First-principles data

PBEsol gives IrSiP (Pmn21) (+1.5% biaxial strain in the (010) plane) an energy relative to the unstrained cell of 6.930 meV/atom and a mean in-plane stress, positive in tension of 4.950 GPa. PET-OMat-S+D3(BJ) (machine-learned potential) gives the cesium mercury gallium fluoride CsHgGaF6 (P312) (+1.5% shear strain between [11-20] and [1-100]) an energy relative to the unstrained cell of 0.074 meV/atom and a shear stress of 0.093 GPa. PET-OMat-S (machine-learned potential) gives a sheet of Sn2SeTe (-2.4% biaxial strain in its plane) an energy relative to the unstrained cell of 10.09 meV/atom and a mean in-plane stress, positive in tension of -2.826 N/m. r²SCAN gives chalcopyrite AlAgSe2 (+0.5% biaxial strain in the (001) plane) an energy relative to the unstrained cell of 0.195 meV/atom and a mean in-plane stress, positive in tension of 0.258 GPa. r²SCAN+rVV10 gives SnHf2S4Se2 (P3m1) (+1.5% biaxial strain in the (0001) plane) an energy relative to the unstrained cell of 5.152 meV/atom and a mean in-plane stress, positive in tension of 2.354 GPa. PBEsol gives BaSrAgBi (F-43m) (-1% biaxial strain in the (111) plane) an energy relative to the unstrained cell of 1.433 meV/atom and a mean in-plane stress, positive in tension of -0.636 GPa. MACE-MPA-0 (machine-learned potential) predicts that intermetallic FePt4Ni4 (I4/mmm) (-0.8% uniaxial strain along [100]) has an energy relative to the unstrained cell of 0.628 meV/atom and a uniaxial stress, positive in tension of -1.923 GPa. PET-OMAD-S (machine-learned potential) predicts that intermetallic Pd3Au2Ga2 (C2/m) (-3% uniaxial strain along [001]) (remark: doubtful: the cells may differ in a second way, such as a distortion that only some of them made, so their differences needn't come from the stated change) has an energy relative to the unstrained cell of 2.947 meV/atom and a uniaxial stress, positive in tension of -1.082 GPa. PET-OMat-S (machine-learned potential) predicts that intermetallic Hf5RhRu4 (P4/mmm) (+1% biaxial strain in the (001) plane) has an energy relative to the unstrained cell of 3.888 meV/atom and a mean in-plane stress, positive in tension of 3.631 GPa. LDA gives AuCa2O2I (R-3m) (+1.5% biaxial strain in the (10-10) plane) an energy relative to the unstrained cell of 2.929 meV/atom and a mean in-plane stress, positive in tension of 1.582 GPa. PET-OMAD-S+D3(BJ) (machine-learned potential) predicts that the tungsten molybdenum selenide WMo2Se6 (P-6m2) (+1.5% biaxial strain in the (0001) plane) has an energy relative to the unstrained cell of 6.206 meV/atom and a mean in-plane stress, positive in tension of 3.345 GPa. PBEsol gives intermetallic Ti3Pd2PtIn3 (P-62m) (+3.6% uniaxial strain along [0001], other dimensions held) (remark: doubtful) an energy relative to the unstrained cell of 7.601 meV/atom. PET-OMat-S (machine-learned potential) gives L21 Co2MnSi (-1% biaxial strain in the (111) plane) an energy relative to the unstrained cell of 3.333 meV/atom and a mean in-plane stress, positive in tension of -4.763 GPa. r²SCAN gives Pd2Pt2La4As3P (C2) (-2% biaxial strain in the (001) plane) (remark: doubtful) an energy relative to the unstrained cell of 15.52 meV/atom. SevenNet-0 (machine-learned potential) gives SnSc6GeS4 (C2/m) (+2% uniaxial strain along [010], other dimensions held) an energy relative to the unstrained cell of 2.495 meV/atom and a uniaxial stress, positive in tension of 1.984 GPa. PBEsol gives A15 Nb3Si (Pm-3n) (+1.6% uniaxial strain along [001]) (remark: doubtful) an energy relative to the unstrained cell of 2.991 meV/atom. MACE-MPA-0 (machine-learned potential) gives Sr3Ga3Ge2TaO14 (P321) (+3% biaxial strain in the (0001) plane, other dimensions held) an energy relative to the unstrained cell of 13.76 meV/atom and a mean in-plane stress, positive in tension of 4.927 GPa. rSCAN gives ScNaCs2Cl6 double perovskite (-2% biaxial strain in the (001) plane) an energy relative to the unstrained cell of 5.609 meV/atom and a mean in-plane stress, positive in tension of -1.236 GPa. vdW-DF-cx gives antifluorite Mg2C (+1% uniaxial strain along [111]) an energy relative to the unstrained cell of 0.497 meV/atom and a uniaxial stress, positive in tension of 1.119 GPa. r²SCAN gives AuCa2O2Cl (R-3m) (+2% biaxial strain in the (0001) plane, other dimensions held) an energy relative to the unstrained cell of 7.113 meV/atom and a mean in-plane stress, positive in tension of 2.892 GPa. PET-OMat-S+D3(BJ) (machine-learned potential) predicts that LiRb2AsF6 (Fm-3m) (-3.6% uniaxial strain along [001]) has an energy relative to the unstrained cell of 2.002 meV/atom and a uniaxial stress, positive in tension of -1.277 GPa. PET-OMAD-S (machine-learned potential) gives InGa2PAs2 (P3m1) (-1.5% biaxial strain in the (0001) plane) an energy relative to the unstrained cell of 4.652 meV/atom and a mean in-plane stress, positive in tension of -2.138 GPa. MACE-MPA-0 (machine-learned potential) predicts that the barium manganese arsenide BaMn2As2 (I4/mmm) (+2% biaxial strain in the (100) plane, other dimensions held) has an energy relative to the unstrained cell of 6.796 meV/atom and a mean in-plane stress, positive in tension of 2.429 GPa. SevenNet-l3i5 (machine-learned potential) predicts that a 2D slab of niobium molybdenum sulfide NbMoS4 (+4% biaxial strain in its plane) has an energy relative to the unstrained cell of 42.13 meV/atom and a mean in-plane stress, positive in tension of 5.117 N/m. MACE-MPA-0 (machine-learned potential) gives TaWMo3 (Cm) (-3.6% biaxial strain in the (001) plane) an energy relative to the unstrained cell of 60.63 meV/atom and a mean in-plane stress, positive in tension of -17.56 GPa. r²SCAN gives the scandium tungsten oxide Sc6WO12 (R-3) (+2% uniaxial strain along [1-100], other dimensions held) an energy relative to the unstrained cell of 3.391 meV/atom and a uniaxial stress, positive in tension of 5.210 GPa. PBEsol predicts that Cu2HfTe3 (C2/m) (-1.2% uniaxial strain along [100]) has an energy relative to the unstrained cell of 0.926 meV/atom and a uniaxial stress, positive in tension of -1.001 GPa. WC predicts that CuSr2O2I (R-3m) (-2.4% biaxial strain in the (0001) plane, other dimensions held) has an energy relative to the unstrained cell of 11.26 meV/atom and a mean in-plane stress, positive in tension of -3.412 GPa. BEEF-vdW predicts that In2AsP (P4/mmm) (+0.75% shear strain between [001] and [110]) (remark: doubtful: the k-mesh, or the interpolation on it, may be too coarse) has an energy relative to the unstrained cell of 0.052 meV/atom and a shear stress of 0.120 GPa. r²SCAN+D3(BJ) gives NbS3-I (P-1) (-0.8% biaxial strain in the (001) plane) an energy relative to the unstrained cell of 1.503 meV/atom and a mean in-plane stress, positive in tension of -1.436 GPa. r²SCAN predicts that intermetallic PdNi3Au3In3 (P3m1) (-2.4% biaxial strain in the (0001) plane, other dimensions held) (remark: doubtful) has an energy relative to the unstrained cell of 19.75 meV/atom. LDA predicts that MgHg3S2Se2 (R3m) (+2% biaxial strain in the (0001) plane, other dimensions held) has an energy relative to the unstrained cell of 8.228 meV/atom and a mean in-plane stress, positive in tension of 2.543 GPa.